Relaxed structures from a DFT study of interstitial Pt in In4AsP3 (P-43m)

They can include metastable forms and reference structures, such as a clean host or a free molecule. Learned potentials proposed many of the starting structures, and made any amorphous part.

A periodic cell (As12In48P36Pt, charge +2), relaxed in r2SCAN+rVV10 with forces of up to 0.16 eV/Å left:
97
Lattice="5.9341 11.8683 5.9341 5.9341 5.9341 -11.8683 -5.9341 11.8683 -5.9341" pbc="T T T"
In 1.529 19.308 -16.267
P 2.957 11.945 -14.793
P 0.021 14.848 -14.826
In 1.527 16.308 -13.366
In 4.422 25.231 -13.367
In 4.432 13.406 -13.321
P 2.983 8.914 -11.857
As 5.939 11.869 -11.856
As 0.005 17.806 -11.874
P 2.975 20.787 -11.869
As 5.941 23.756 -11.858
As 0.039 11.877 -11.848
P -2.9 14.821 -11.847
P 2.984 14.872 -11.836
In 1.511 19.321 -10.385
In 4.455 22.224 -10.375
In 4.441 10.365 -10.345
In 1.542 13.39 -10.339
In -1.463 16.298 -10.345
In 4.452 16.333 -10.349
In 7.481 19.244 -10.299
P 3.005 5.976 -8.965
P -0.003 8.932 -8.904
P 5.946 8.904 -8.893
P 2.987 11.866 -8.886
P 0.016 14.831 -8.89
P 5.948 14.849 -8.907
P 2.976 17.836 -8.914
P 5.997 20.792 -8.922
P 3.011 23.712 -8.869
In -1.513 13.38 -7.45
In 4.439 13.392 -7.451
In 1.503 16.329 -7.47
In 4.442 19.339 -7.476
In 1.521 22.188 -7.468
In 4.442 7.451 -7.44
In 1.505 10.378 -7.435
In 7.446 10.373 -7.445
In 7.447 16.278 -7.432
In 10.381 19.302 -7.385
In 7.467 22.244 -7.425
In 4.484 25.239 -7.437
P 2.948 14.848 -5.979
As 5.959 17.844 -5.98
P -2.966 8.932 -5.942
P 2.924 8.856 -5.944
As -5.903 11.863 -5.911
As -0.003 11.881 -5.94
As 5.914 11.858 -5.937
P -2.947 14.826 -5.909
P 8.894 14.823 -5.916
As 0.002 17.814 -5.941
P 2.992 20.781 -5.945
In 4.419 10.313 -4.454
In 1.478 13.428 -4.457
In 4.365 16.372 -4.535
In 1.501 19.338 -4.452
In -1.506 10.381 -4.434
In 7.495 13.28 -4.427
In -1.5 16.315 -4.428
In 10.386 16.273 -4.441
In 7.415 19.347 -4.434
In 4.424 22.261 -4.436
In 1.516 7.431 -4.348
P 5.938 14.918 -3.146
P 2.978 5.906 -2.953
P -0.027 8.897 -2.966
P 5.925 8.89 -2.98
P 2.9 11.826 -3.044
P 0.007 14.861 -2.963
P 2.959 17.843 -3.001
P 2.956 23.765 -2.992
P 0.029 2.955 -2.912
P -2.939 11.873 -2.945
P 0.01 20.752 -2.936
In 1.533 4.424 -1.457
In 4.425 7.443 -1.504
In 1.477 10.336 -1.508
In -1.497 13.405 -1.504
In 1.496 16.348 -1.534
In 7.657 16.376 -1.459
In 4.402 19.356 -1.535
In 1.515 22.256 -1.527
In 4.283 13.046 -1.387
Pt 5.08 15.552 -1.185
P 2.959 8.9 -0.007
As 0.035 11.903 -0.008
P 3.015 14.958 0.004
As 5.893 17.804 -0.03
As 5.974 11.776 0.056
In 1.51 7.441 1.509
In 4.431 10.29 1.541
In 7.425 13.413 1.482
In 1.513 19.345 1.489
In 4.423 16.307 1.695
P 2.969 5.942 2.967
P 3.026 11.849 2.999

A periodic cell (As6In24P18Pt, charge +2), relaxed in r2SCAN+rVV10 with forces of up to 0.17 eV/Å left:
49
Lattice="-5.9341 -5.9341 5.9341 -5.9341 5.9341 5.9341 -5.9341 0 -11.8683" pbc="T T T"
P -8.933 -0.047 -8.856
In -7.492 1.493 -7.431
As -5.853 0.071 -5.968
P -8.805 -2.988 -5.949
As -11.895 0.009 -5.884
P -8.901 2.975 -5.937
In -10.587 -4.365 -4.456
In -7.533 -1.231 -4.534
In -10.365 1.546 -4.442
Pt -7.912 -3.886 -3.878
P -2.972 -0.035 -2.969
P -11.899 2.983 -3.027
P -5.921 2.96 -2.954
P -11.943 -2.939 -2.932
P -8.933 0.075 -2.936
In -10.317 -1.55 -1.55
In -13.306 1.466 -1.558
In -10.428 4.426 -1.57
In -4.464 -1.491 -1.504
In -7.424 1.535 -1.488
In -7.487 -4.505 -1.227
As -11.802 -0.028 -0.05
P -8.887 3.04 -0.061
As -5.948 0.001 0.008
P -8.917 -2.93 0.07
In -10.264 1.476 1.426
In -13.294 -1.549 1.455
In -7.413 -1.49 1.548
In -1.571 -1.501 1.5
In -4.432 1.491 1.527
In -7.43 4.417 1.516
In -10.329 -4.407 1.57
P -14.709 -0.008 2.949
P -11.851 2.875 2.898
P -5.967 -3.025 2.98
P -8.875 0.015 2.973
P -5.935 2.957 2.969
In -7.476 -4.461 4.448
In -10.322 -1.526 4.396
In -4.558 -1.507 4.435
In -7.431 1.514 4.439
In -4.411 4.408 4.401
P -8.911 -2.987 5.942
P -8.93 2.969 5.906
As -5.945 5.879 5.916
As -11.771 -0.045 5.986
In -7.496 -1.5 7.441
In -10.326 1.537 7.468
P -8.911 0.007 8.91

A periodic cell (As12In48P36Pt), relaxed in r2SCAN+rVV10:
97
Lattice="5.9341 11.8683 5.9341 5.9341 5.9341 -11.8683 -5.9341 11.8683 -5.9341" pbc="T T T"
In 1.5 19.306 -16.298
P 0.002 14.838 -14.828
In 1.509 16.287 -13.369
In 4.386 19.28 -13.397
P 2.985 8.908 -11.873
As 0.012 11.86 -11.874
P 2.984 14.837 -11.866
As 0.011 17.801 -11.862
P 2.978 20.771 -11.876
As 5.94 23.74 -11.854
As 5.934 29.662 -11.863
In 4.444 10.357 -10.366
In 1.513 13.373 -10.377
In -1.509 16.291 -10.376
In 4.441 16.3 -10.358
In 1.531 19.309 -10.37
In 4.432 22.231 -10.362
In 7.444 13.372 -10.35
In 7.434 25.24 -10.35
P 2.973 5.931 -8.901
P 5.945 8.902 -8.893
P 2.951 11.841 -8.922
P -2.927 11.881 -8.867
P 8.905 11.894 -8.875
P 0.005 14.835 -8.928
P 5.94 14.834 -8.899
P 3.003 17.832 -8.91
P 0.038 20.758 -8.901
P 5.942 20.77 -8.906
P 2.978 23.735 -8.895
In 1.519 10.317 -7.462
In 4.415 13.349 -7.488
In 1.505 16.331 -7.525
In 4.439 7.431 -7.446
In 7.451 10.368 -7.438
In -1.456 13.405 -7.4
In 7.448 16.299 -7.443
In 4.447 19.324 -7.425
In 1.525 22.23 -7.432
In 7.45 22.225 -7.447
In 4.436 25.244 -7.437
P 3.048 14.856 -5.96
As 0.004 5.934 -5.937
P 2.985 8.887 -5.933
As -0.002 11.783 -5.949
As 5.933 11.883 -5.941
P -2.986 14.833 -5.939
P 8.903 14.836 -5.933
As 5.958 17.81 -5.933
As -0.009 17.876 -5.948
P 2.987 20.782 -5.921
P 2.968 26.697 -5.936
Pt 1.015 15.501 -4.922
In 1.51 7.436 -4.434
In -1.516 10.319 -4.425
In 4.483 10.322 -4.446
In 1.592 13.066 -4.365
In 7.453 13.375 -4.422
In -1.58 16.319 -4.431
In 4.451 16.309 -4.423
In 10.362 16.29 -4.425
In 1.526 19.321 -4.416
In 7.464 19.309 -4.442
In 4.444 22.24 -4.414
P -2.96 5.932 -2.967
P 2.964 5.922 -2.977
P 0.011 8.889 -2.96
P -2.982 11.839 -2.992
P 5.953 14.839 -2.966
P 2.985 17.811 -2.954
P 5.948 20.747 -2.986
P 0.018 20.781 -2.956
P 3.079 11.765 -2.871
P -0.006 14.837 -2.894
In 1.5 4.423 -1.516
In -1.502 7.433 -1.505
In 4.397 7.47 -1.545
In 1.5 10.329 -1.469
In 4.468 13.401 -1.475
In 1.517 16.302 -1.491
In 7.45 16.295 -1.504
In -1.485 19.324 -1.494
In 4.434 19.32 -1.505
In 1.524 22.239 -1.499
As 0.014 5.934 0.002
P 2.974 8.892 0.026
As 0.001 11.883 -0.011
As 5.96 11.865 0.019
P 2.978 14.837 0.013
P 2.954 20.751 0.007
In 4.441 10.362 1.517
In 1.519 13.375 1.51
In 7.469 13.369 1.529
In 4.437 16.296 1.51
P 2.98 11.868 2.971
P 5.939 14.829 2.962
In 4.439 13.376 4.429

A periodic cell (As12In48P36Pt, charge +1, atomic moments summing to 0.6 μB), relaxed in r2SCAN+rVV10 with forces of up to 0.14 eV/Å left:
97
Lattice="5.9341 11.8683 5.9341 5.9341 5.9341 -11.8683 -5.9341 11.8683 -5.9341" pbc="T T T"
P 0.028 14.854 -14.827
In 1.527 16.321 -13.369
P 2.987 8.936 -11.851
As 0.023 11.879 -11.853
P 2.967 14.835 -11.876
As 0.005 17.814 -11.87
P 2.985 20.765 -11.861
As 5.936 23.743 -11.864
In -1.498 16.318 -10.356
In 4.424 16.303 -10.391
In 1.509 19.313 -10.364
In 4.464 22.201 -10.366
In 4.445 10.398 -10.343
In 1.532 13.381 -10.343
P 2.984 5.956 -8.893
P 0.018 8.937 -8.895
P 5.938 8.896 -8.912
P 3.012 11.91 -8.869
P -0.008 14.832 -8.911
P 5.94 14.844 -8.948
P 2.962 17.792 -8.911
P 0.01 20.773 -8.898
P 5.953 20.76 -8.879
P 3.055 23.686 -8.815
In 7.465 16.348 -7.597
In 7.456 10.318 -7.456
In -1.524 13.374 -7.464
In 1.481 16.301 -7.458
In 4.385 19.311 -7.455
In 4.434 7.455 -7.44
In 1.529 10.401 -7.443
In 4.479 13.432 -7.408
In 1.507 22.201 -7.409
In 7.45 22.242 -7.434
In 4.47 25.295 -7.403
As 5.902 11.783 -5.961
As -0.016 11.875 -5.951
P 9.016 14.939 -5.994
P 2.971 2.989 -5.924
As -0.001 5.957 -5.914
P -2.966 8.919 -5.93
P 2.94 8.884 -5.945
As -5.886 11.903 -5.933
P -2.956 14.844 -5.949
P 2.937 14.845 -5.949
As 0.009 17.816 -5.93
As 5.962 17.843 -5.925
P 2.973 20.765 -5.907
Pt 7.024 15.536 -4.989
In 1.502 7.448 -4.406
In 4.395 10.304 -4.436
In -1.507 10.379 -4.427
In -4.39 13.396 -4.42
In 1.472 13.389 -4.449
In -1.5 16.296 -4.448
In 4.298 16.327 -4.414
In 10.424 16.35 -4.407
In 1.48 19.337 -4.411
In 7.465 19.353 -4.409
In 4.438 22.247 -4.429
In 7.391 13.065 -4.307
P 0.012 2.985 -2.972
P 2.981 5.952 -2.959
P -0.01 8.909 -2.966
P -2.943 11.888 -2.954
P 2.936 11.851 -3.016
P 0.011 14.86 -2.968
P 2.95 23.733 -2.986
P 5.9 14.928 -2.933
P 2.955 17.879 -2.937
P -0.035 20.777 -2.946
In 1.52 4.442 -1.515
In -1.522 7.441 -1.526
In 4.437 7.453 -1.5
In 1.494 10.364 -1.511
In 4.38 13.308 -1.543
In -1.478 13.39 -1.507
In 1.517 16.317 -1.508
In 7.459 16.341 -1.478
In -1.535 19.237 -1.55
In 4.461 19.356 -1.489
In 1.503 22.23 -1.512
As -0.005 5.939 -0.026
P 2.976 8.922 -0.007
As 0.018 11.882 0.004
As 5.942 11.885 -0.017
P 2.994 14.842 -0.038
In 1.503 7.447 1.461
In 4.439 10.376 1.497
In 1.517 13.407 1.489
In 7.438 13.392 1.501
In 4.433 16.295 1.497
In 1.513 19.324 1.5
P 2.934 5.912 2.932
P 3.026 11.949 2.938
P 2.96 17.795 2.947
In 4.463 13.421 4.465

A periodic cell (As6In24P18Pt, charge +2), relaxed in HSE06 with forces of up to 0.22 eV/Å left:
49
Lattice="-5.9341 -5.9341 5.9341 -5.9341 5.9341 5.9341 -5.9341 0 -11.8683" pbc="T T T"
P -8.91 -0.038 -8.886
In -7.48 1.517 -7.472
As -5.877 0.07 -5.987
P -8.854 -3.107 -5.886
As -11.883 0.005 -5.893
P -8.899 2.964 -5.948
In -7.617 -1.214 -4.619
In -10.57 -4.441 -4.468
In -10.38 1.556 -4.444
Pt -7.671 -3.784 -3.812
P -11.914 -2.959 -2.975
P -14.819 -0.016 -2.972
P -2.963 -0.032 -2.994
P -8.95 0.073 -2.956
P -11.885 2.992 -2.999
In -10.312 -1.574 -1.569
In -13.312 1.452 -1.551
In -4.386 -1.466 -1.453
In -7.41 1.523 -1.53
In -10.402 4.416 -1.528
In -7.572 -4.615 -1.233
As -11.794 -0.054 -0.069
P -8.853 3.018 -0.066
As -5.953 -0.01 -0.006
P -8.916 -2.962 0.058
In -13.316 -1.539 1.439
In -10.202 1.406 1.38
In -7.382 -1.545 1.53
In -1.548 -1.521 1.493
In -4.428 1.481 1.498
In -7.41 4.394 1.525
In -10.357 -4.412 1.561
P -14.778 0.045 2.841
P -11.689 2.855 2.902
P -11.864 -2.957 2.963
P -5.911 -3.028 2.991
P -8.84 -0.033 2.956
P -5.912 2.938 2.964
In -7.461 -4.455 4.424
In -10.321 -1.53 4.387
In -4.508 -1.468 4.421
In -7.417 1.495 4.413
P -8.909 -2.997 5.92
P -8.899 2.931 5.915
As -5.976 5.856 5.88
As -11.779 -0.056 5.973
In -7.477 -1.523 7.418
In -10.318 1.505 7.462
In -10.338 -1.528 10.334

A periodic cell (As6In24P18Pt, charge +1, net moment 1 μB), relaxed in HSE06 with forces of up to 0.22 eV/Å left:
49
Lattice="-5.9341 -5.9341 5.9341 -5.9341 5.9341 5.9341 -5.9341 0 -11.8683" pbc="T T T"
In -7.495 1.493 -7.478
P -8.965 -3.005 -6.022
As -5.902 0.009 -6.021
P -8.931 2.925 -5.943
In -7.571 -1.398 -4.681
In -10.433 1.473 -4.485
In -10.369 -4.429 -4.43
In -4.476 1.487 -4.433
P -11.934 -2.997 -3.012
P -2.961 0.018 -2.999
P -11.892 2.925 -2.991
P -5.947 2.955 -2.982
P -8.91 0.014 -2.932
Pt -7.854 -2.113 -2.142
In -13.414 1.475 -1.558
In -10.527 -1.518 -1.539
In -4.368 -1.476 -1.478
In -7.429 1.515 -1.489
In -10.37 4.348 -1.548
P -8.892 -2.959 -0.008
As -11.936 -0.003 0.005
As -5.93 -0.003 -0.004
P -8.912 2.958 0.006
In -13.406 -1.562 1.492
In -7.438 -1.502 1.501
In -10.364 1.464 1.458
In -4.438 1.511 1.492
In -7.451 4.4 1.527
P -5.96 -2.991 2.935
P -14.88 -0.073 2.931
P -2.989 -0.018 2.936
P -8.915 0 2.952
P -5.943 2.948 2.969
P -11.8 2.968 3.021
In -7.435 -4.44 4.419
In -10.343 -1.541 4.383
In -4.469 -1.522 4.359
In -7.456 1.498 4.415
In -4.45 4.411 4.425
In -13.457 1.264 4.529
P -8.912 -2.993 5.903
As -5.968 -0.048 5.895
P -8.887 2.956 5.936
As -5.934 5.927 5.933
As -11.818 -0.075 5.958
In -7.488 -1.523 7.405
In -10.36 1.514 7.431
In -7.439 4.422 7.432
P -8.935 -0.032 8.877

A periodic cell (As6In24P18Pt), relaxed in HSE06:
49
Lattice="-5.9341 -5.9341 5.9341 -5.9341 5.9341 5.9341 -5.9341 0 -11.8683" pbc="T T T"
In -7.487 1.49 -7.491
P -8.939 -2.989 -6.011
As -5.911 0.032 -6.007
P -8.929 2.928 -5.965
As -11.853 -5.924 -5.923
In -7.431 -1.505 -4.624
In -10.396 1.462 -4.464
In -10.337 -4.404 -4.41
P -11.935 -2.986 -3.016
P -8.921 0.004 -2.971
P -2.961 -0.006 -2.969
P -11.886 2.928 -2.988
P -5.943 2.952 -2.986
Pt -7.93 -2.091 -2.064
In -13.421 1.482 -1.566
In -10.537 -1.511 -1.509
In -4.421 -1.514 -1.512
In -7.456 1.503 -1.524
In -10.382 4.367 -1.524
P -8.929 -2.96 0.009
As -11.946 0.017 0.009
As -5.945 -0.006 -0.006
P -8.91 2.952 -0.003
In -10.363 -4.451 1.508
In -13.402 -1.571 1.476
In -7.466 -1.514 1.501
In -10.367 1.471 1.481
In -4.446 1.495 1.496
In -7.462 4.4 1.518
P -5.96 -2.982 2.943
P -14.874 -0.084 2.926
P -2.988 -0.029 2.938
P -11.819 2.966 2.944
P -8.915 -0.004 2.967
P -5.945 2.951 2.967
In -7.433 -4.446 4.42
In -10.367 -1.531 4.401
In -4.464 -1.52 4.381
In -13.372 1.298 4.412
In -7.463 1.505 4.417
In -4.451 4.42 4.423
P -8.925 -3 5.9
As -5.968 -0.033 5.901
P -8.896 2.967 5.934
As -11.843 -0.053 5.964
In -7.491 -1.528 7.392
In -10.367 1.524 7.43
In -7.431 4.422 7.428
P -8.937 -0.033 8.863

A periodic cell (As6In24P18Pt, charge +4), relaxed in HSE06:
49
Lattice="-5.9341 -5.9341 5.9341 -5.9341 5.9341 5.9341 -5.9341 0 -11.8683" pbc="T T T"
In -7.497 1.433 -7.442
As -5.9 0.031 -5.97
P -8.965 2.908 -5.991
As -11.856 -0.067 -5.925
P -8.776 -3.004 -5.805
In -10.349 1.431 -4.459
In -10.738 -4.437 -4.433
In -7.329 -1.426 -4.331
P -11.831 2.975 -3.052
P -2.964 -0.006 -2.982
P -11.996 -2.916 -2.924
P -5.856 -2.885 -2.893
P -8.892 0.037 -2.934
P -5.886 2.938 -2.933
In -13.393 1.459 -1.822
In -10.27 -1.62 -1.625
In -7.4 1.488 -1.454
In -7.355 -4.303 -1.428
In -4.354 -1.456 -1.447
In -10.437 4.305 -1.43
P -8.925 -2.926 0.045
As -5.907 -0.004 0.027
P -8.835 2.994 -0.009
As -11.845 0.136 0.125
Pt -13.929 0.957 0.954
In -10.327 -4.447 1.512
In -13.381 -1.82 1.479
In -7.43 -1.461 1.518
In -1.569 -1.532 1.472
In -4.445 1.518 1.52
In -7.409 4.453 1.539
In -10.237 1.635 1.636
P -5.979 -3.028 2.92
P -14.727 0.142 2.926
P -8.862 0.016 2.991
P -2.972 -0.046 2.951
P -5.928 2.967 2.972
In -4.553 -1.497 4.28
In -7.516 -4.403 4.391
In -10.347 -1.456 4.425
In -7.393 1.508 4.434
In -4.447 4.43 4.408
P -8.952 -2.983 5.907
As -11.891 -0.008 5.917
P -8.885 2.925 5.921
As -6.034 5.884 5.854
In -7.52 -1.517 7.361
In -10.398 1.522 7.368
P -8.989 -0.039 8.812

A periodic cell (As6In24P18Pt, charge -2), relaxed in HSE06:
49
Lattice="-5.9341 -5.9341 5.9341 -5.9341 5.9341 5.9341 -5.9341 0 -11.8683" pbc="T T T"
In -7.543 1.442 -7.501
P -8.914 -2.97 -6.168
As -5.865 0.034 -6.035
P -8.966 2.899 -5.998
As -11.651 -5.747 -5.737
In -7.427 -1.508 -4.691
In -13.28 4.492 -4.512
In -10.341 1.446 -4.412
In -9.89 -3.962 -3.973
P -12.105 -2.986 -3.023
P -11.91 2.904 -3.024
P -5.919 -2.927 -2.937
P -8.867 0.024 -2.942
P -2.925 0.007 -2.942
Pt -8.38 -2.382 -2.42
In -13.428 1.447 -1.625
In -10.663 -1.532 -1.506
In -4.407 -1.51 -1.517
In -7.472 1.567 -1.546
In -10.383 4.261 -1.522
P -8.912 -2.935 0.008
As -5.973 -0.001 -0.038
As -11.965 0.043 0.054
P -8.897 2.942 0.066
In -10.286 -4.432 1.487
In -13.402 -1.667 1.457
In -7.486 -1.505 1.491
In -4.462 1.489 1.469
In -7.441 4.411 1.547
In -10.393 1.532 1.568
P -11.817 -3.003 2.927
P -6 -2.999 2.929
P -14.859 -0.256 2.939
P -3.008 -0.053 2.878
P -8.901 0.013 2.982
P -5.929 2.949 2.986
In -4.493 -1.526 4.315
In -10.353 -1.534 4.38
In -13.417 1.265 4.392
In -7.341 -4.53 4.494
In -7.445 1.501 4.45
In -4.523 4.477 4.494
P -8.936 -3.037 5.854
As -5.946 -0.046 5.92
As -11.835 -0.052 5.951
P -8.873 2.989 5.951
In -7.566 -1.529 7.352
In -10.37 1.54 7.426
P -8.989 -0.054 8.848

A periodic cell (As6In24P18Pt, charge -1, net moment 1 μB), relaxed in HSE06:
49
Lattice="-5.9341 -5.9341 5.9341 -5.9341 5.9341 5.9341 -5.9341 0 -11.8683" pbc="T T T"
In -7.533 1.46 -7.5
P -8.911 -2.949 -6.114
As -5.863 0.05 -6.044
P -8.961 2.913 -5.987
As -11.669 -5.756 -5.752
In -7.403 -1.476 -4.687
In -10.375 1.445 -4.444
In -9.967 -4.031 -4.04
P -12.05 -2.956 -2.996
P -5.937 -2.948 -2.965
P -8.905 -0.007 -2.974
P -11.905 2.917 -3.025
P -5.917 2.92 -3.001
P -2.938 -0.011 -2.949
Pt -8.332 -2.375 -2.38
In -13.426 1.467 -1.605
In -10.642 -1.484 -1.479
In -4.432 -1.516 -1.521
In -7.474 1.505 -1.541
In -10.384 4.297 -1.534
P -8.925 -2.961 -0.015
As -5.963 -0.007 -0.024
P -8.905 2.935 0.027
As -11.975 0.056 0.063
In -10.306 -4.445 1.498
In -13.406 -1.638 1.464
In -7.478 -1.524 1.473
In -10.38 1.516 1.546
In -4.457 1.498 1.483
In -7.453 4.394 1.533
P -5.992 -3.004 2.93
P -3 -0.047 2.891
P -14.835 -0.185 2.958
P -8.908 -0.01 2.962
P -5.936 2.952 2.985
In -4.496 -1.52 4.328
In -10.356 -1.553 4.378
In -13.355 1.255 4.44
In -7.463 1.5 4.427
In -7.355 -4.526 4.485
In -4.518 4.478 4.489
P -8.927 -3.036 5.866
As -5.966 -0.04 5.901
P -8.882 2.988 5.935
As -11.804 -0.074 5.98
In -7.545 -1.525 7.358
In -10.348 1.542 7.437
In -7.36 4.489 7.355
P -8.967 -0.048 8.865

A periodic cell (As6In24P18Pt, charge +3, net moment 1 μB), relaxed in HSE06 with forces of up to 0.10 eV/Å left:
49
Lattice="-5.9341 -5.9341 5.9341 -5.9341 5.9341 5.9341 -5.9341 0 -11.8683" pbc="T T T"
In -7.486 1.443 -7.437
As -5.911 0.022 -5.957
P -8.951 2.915 -5.98
As -11.85 -0.061 -5.928
P -8.806 -2.991 -5.831
In -10.687 -4.386 -4.473
In -10.344 1.441 -4.454
In -7.35 -1.447 -4.354
P -2.969 -0.013 -2.99
P -11.826 2.966 -3.033
P -11.972 -2.924 -2.921
P -5.878 -2.914 -2.915
P -8.879 0.03 -2.948
P -5.879 2.933 -2.932
In -13.426 1.515 -1.761
In -10.321 -1.538 -1.591
In -4.376 -1.472 -1.468
In -7.412 1.497 -1.46
In -10.41 4.382 -1.486
In -7.384 -4.325 -1.442
As -0.094 -0.04 -0.061
P -8.935 -2.916 0.02
As -5.913 -0.004 0.019
P -8.861 3.008 -0.027
As -11.81 0.077 0.103
Pt -13.939 0.906 0.953
In -10.329 -4.44 1.498
In -13.37 -1.781 1.499
In -7.434 -1.477 1.512
In -4.441 1.506 1.527
In -7.414 4.435 1.529
In -10.254 1.612 1.602
P -5.977 -3.029 2.927
P -8.864 0.014 2.983
P -2.973 -0.05 2.966
P -14.745 0.084 2.96
P -5.919 2.971 2.979
In -4.524 -1.535 4.319
In -7.517 -4.416 4.395
In -10.342 -1.461 4.429
In -7.392 1.503 4.432
P -8.943 -2.981 5.92
As -11.893 -0.009 5.916
P -8.885 2.933 5.917
In -7.5 -1.515 7.383
In -10.395 1.516 7.37
In -7.49 4.395 7.424
P -8.971 -0.022 8.825
In -10.368 -1.491 10.355

A periodic cell (As6In24P18Pt, charge +2, net moment 2 μB), relaxed in HSE06:
49
Lattice="-5.9341 -5.9341 5.9341 -5.9341 5.9341 5.9341 -5.9341 0 -11.8683" pbc="T T T"
In -7.486 1.498 -7.473
P -8.818 -3.037 -5.959
As -5.875 0.057 -6.002
P -8.897 2.952 -5.957
As -11.874 -0.002 -5.91
In -10.6 -4.44 -4.453
In -10.358 1.529 -4.452
In -7.423 -1.266 -4.44
Pt -7.937 -3.92 -3.923
P -11.922 -2.949 -2.958
P -2.97 -0.039 -2.987
P -11.844 2.993 -3.01
P -5.915 2.954 -2.97
P -8.92 0.056 -2.949
In -10.308 -1.561 -1.561
In -13.294 1.457 -1.58
In -4.418 -1.49 -1.468
In -7.412 1.522 -1.508
In -10.363 4.401 -1.506
In -7.424 -4.429 -1.267
As -11.799 -0.044 -0.063
As -5.952 -0.017 -0.001
P -8.859 2.986 -0.03
P -8.908 -2.937 0.065
In -13.299 -1.568 1.43
In -10.272 1.45 1.435
In -10.344 -4.43 1.541
In -4.425 1.482 1.498
In -7.422 4.402 1.518
In -7.406 -1.506 1.554
P -14.753 -0.022 2.881
P -11.834 2.897 2.879
P -5.92 -3.008 2.984
P -8.869 -0.002 2.975
P -2.975 -0.04 2.964
P -5.915 2.946 2.957
In -7.466 -4.447 4.409
In -10.322 -1.533 4.393
In -4.477 -1.488 4.432
In -7.414 1.503 4.42
P -8.903 -2.996 5.923
P -8.905 2.934 5.916
As -5.96 5.859 5.868
As -11.802 -0.06 5.959
In -7.474 -1.514 7.414
In -7.472 4.405 7.428
In -10.338 1.504 7.452
P -8.889 -0.009 8.886
In -10.322 -1.535 10.319

A periodic cell (As6In24P18Pt, charge +2), relaxed in DD-RSH-CAM with forces of up to 0.14 eV/Å left:
49
Lattice="-5.9341 -5.9341 5.9341 -5.9341 5.9341 5.9341 -5.9341 0 -11.8683" pbc="T T T"
P -8.912 -0.042 -8.88
In -7.478 1.511 -7.465
As -5.867 0.066 -5.985
P -8.857 -3.104 -5.891
As -11.881 0.002 -5.891
P -8.897 2.964 -5.947
In -7.602 -1.226 -4.608
In -10.576 -4.445 -4.469
In -10.376 1.554 -4.442
Pt -7.69 -3.805 -3.834
P -11.916 -2.96 -2.97
P -14.82 -0.014 -2.97
P -2.964 -0.032 -2.995
P -8.942 0.072 -2.953
P -11.889 2.992 -3.005
In -10.307 -1.574 -1.571
In -13.309 1.454 -1.551
In -4.399 -1.47 -1.468
In -7.409 1.525 -1.523
In -10.398 4.42 -1.546
In -7.553 -4.593 -1.246
As -11.79 -0.051 -0.066
P -8.858 3.024 -0.07
As -5.95 -0.01 -0.003
P -8.911 -2.955 0.058
In -13.316 -1.537 1.44
In -10.209 1.422 1.389
In -7.379 -1.542 1.537
In -1.558 -1.523 1.491
In -4.425 1.48 1.502
In -7.413 4.397 1.521
In -10.353 -4.408 1.56
P -14.78 0.042 2.849
P -11.713 2.866 2.905
P -11.864 -2.956 2.964
P -5.911 -3.031 2.997
P -8.841 -0.026 2.956
P -5.916 2.938 2.96
In -7.464 -4.458 4.425
In -10.315 -1.53 4.385
In -4.501 -1.479 4.433
In -7.415 1.496 4.417
In -4.402 4.401 4.395
P -8.907 -2.998 5.922
P -8.908 2.932 5.908
As -5.977 5.848 5.878
As -11.775 -0.057 5.969
In -7.478 -1.524 7.421
In -10.318 1.507 7.462

A periodic cell (As6In24P18Pt, charge +1, net moment 1 μB), relaxed in DD-RSH-CAM with forces of up to 0.22 eV/Å left:
49
Lattice="-5.9341 -5.9341 5.9341 -5.9341 5.9341 5.9341 -5.9341 0 -11.8683" pbc="T T T"
In -7.488 1.47 -7.482
P -8.954 -3.004 -6.02
As -5.886 0.015 -6.011
P -8.923 2.908 -5.953
In -7.513 -1.448 -4.675
In -10.438 1.461 -4.488
In -10.362 -4.409 -4.429
In -13.359 4.419 -4.436
P -11.948 -2.999 -3.019
P -8.895 0.006 -2.952
P -2.964 0.019 -2.997
P -11.887 2.916 -2.98
P -5.954 2.969 -2.977
P -5.9 -2.96 -2.921
Pt -7.915 -2.084 -2.089
In -13.414 1.465 -1.561
In -10.569 -1.501 -1.55
In -4.381 -1.481 -1.484
In -7.429 1.514 -1.492
In -10.369 4.352 -1.542
P -8.873 -2.971 -0.019
As -17.792 -0.005 0.002
As -11.936 0.007 0.023
As -5.928 0 0.011
P -8.901 2.969 -0.001
In -10.4 -4.423 1.512
In -13.414 -1.573 1.48
In -7.446 -1.5 1.517
In -10.36 1.496 1.47
In -4.437 1.507 1.51
In -7.448 4.412 1.524
P -5.963 -2.99 2.942
P -14.892 -0.077 2.91
P -2.985 -0.034 2.937
P -8.924 0.008 2.958
P -5.945 2.953 2.971
In -7.433 -4.449 4.423
In -10.35 -1.532 4.396
In -4.464 -1.527 4.363
In -7.452 1.499 4.417
In -4.447 4.408 4.428
In -13.417 1.246 4.45
P -8.926 -3.006 5.897
As -5.973 -0.063 5.895
P -8.88 2.964 5.933
As -11.817 -0.055 5.963
In -7.511 -1.532 7.394
In -10.356 1.534 7.433
P -8.939 -0.034 8.87
